compound; case; method; remark; result
α-cristobalite SiO2(101) surface with 4.9 single silanol groups/nm²; "reaction Ge-O-H* + InMe3 → Ge-O-InMe2* + CH4 (next cycle's ligand exchange; following O-H* + GeCl4 → O-GeCl3* + HCl and then O-GeCl3* + H2O → O-GeCl2(OH)* + HCl and then O-GeCl2(OH)* + H2O → O-GeCl(OH)2* + HCl and then O-GeCl(OH)2* + H2O → O-Ge(OH)3* + HCl; the grafted Ge is bonded to one O of the surface), in-plane supercell area of 1.63 nm²"; HSE06-D3(BJ)//r²SCAN+rVV10 with a CCSD(T) cluster correction; r2SCAN+rVV10 missed its lab check on barriers; "energy barrier relative to the adsorbed reactants 0.83 eV; relative energy of the TS (separated reactants = 0) -0.11 eV; reverse activation energy relative to the adsorbed products 1.69 eV; overall energy barrier including desorption (largest rise from any state to a subsequent one) 0.83 eV"
H-passivated Ge(111); "reaction Si2Cl6(g) + H* → SiCl3* + SiHCl3(g) (exchange with a surface group; the two bonds swap partners) at a surface Ge atom, A = 1.25 nm² per surface cell"; RPBE//r²SCAN+rVV10; not checked against measurements; "activation barrier relative to the adsorbed state 2.91 eV; saddle-point energy relative to the separated reactants 3.12 eV; reverse activation energy from the adsorbed products 3.00 eV; overall energy barrier including desorption (largest rise from any state to a later one) 3.12 eV"